Simulation summary

At the DFT-r2SCAN level, the point defect Ag_Co (q = 0) in Ag1 Co1 Cu4 (#99) (54 atoms/cell) shows an average displacement of first-nearest-neighbor atoms away from the defect site of 0.056 angstrom and a maximum displacement of a host atom from its unrelaxed position of 0.074 angstrom.
According to DFT-r2SCAN, the (11-20) surface of Sc2ZrO (P63/mmc) (7.9 Å film) has an average nearest-neighbor distance of 2.360 angstrom, a geometric slab thickness excluding atomic radii of 6.338 angstrom and a min. internuclear distance of 2.060 angstrom.
At the rMS-RPBEl level, the (010) Hf1 O8 Si1 Ti2 surface (#35) (thickness t = 9.7 Å) (remark: doubtful: it includes the strain energy of another functional's geometry) shows a γ_surf of 0.84 J m-2.
According to r²SCAN+SOC, the (001) surface of IrInO4 (P21/c) (5.2 Å film) (remark: doubtful: it includes the strain energy of another functional's geometry) has a γ_surf of 1.45 J m-2.
According to DFT-r2SCAN, Rh12Ti3Al (Fmm2) has a D_calc of 10.42 g/cm³, an average nearest-neighbor distance of 2.664 angstrom, an a of 8.715 angstrom, a unit-cell parameter b of 10.95 angstrom, a lattice constant c of 9.397 angstrom and an avg. distance from Al to its 12 NNs of 2.704 angstrom.
According to DFT-PBEsol, the (11-20) surface of Ba2IrNiZn6 (R-3m) (13.2 Å film) has a D(E) averaged from about 0.2 eV below to about 0.2 eV above EF of 0.440 states/eV per atom.
At the DFT-PBEsol level, the point defect Fe_Ta (site 2 of 2) in beta-BiTaO4 (25% Fe doping) shows a cell spin magnetic moment of 5 μ_B and a largest on-site spin moment of 3.744 μ_B.
At the DFT-PBEsol level, wolframite-type ScNbO4 shows an a of 4.808 angstrom, a unit-cell parameter b of 5.664 angstrom and a lattice constant c of 5.072 angstrom.
At the DFT-r2SCAN level, the point defect Cu_V in D022 VPt3 (#139) (site fraction 1/8) (remark: doubtful) shows a D(E) averaged from about 0.4 eV below to about 0.4 eV above EF of 0.900 states/eV per atom, an electron spin polarization in an energy window around EF of 23.54 %, a cell spin magnetic moment of 6.321 μ_B and a largest on-site spin moment of 1.412 μ_B.
At the DFT-HSE06 level, the point defect V_C (q = 0) (site 1 of 3) in C5 Nb2 Ti3 (#166) (pure-element reservoirs, 40-atom supercell) (remark: doubtful: it includes the strain energy of another functional's geometry) shows a formation enthalpy of 0.82 eV.
According to DFT-r2SCAN, the point defect V_La (q = 0) (13-fold site) in La2 Mg1 Y1 (#12) (32 atoms/cell) has a D(E) averaged from about 0.4 eV below to about 0.4 eV above EF of 1.239 states/eV per atom.
According to DFT-r2SCAN, the point defect V_Ge (q = 0) in C3 Ge1 Si3 Sn1 (#6) (pure-element reservoirs, 32-atom supercell) has a formation enthalpy of 1.37 eV.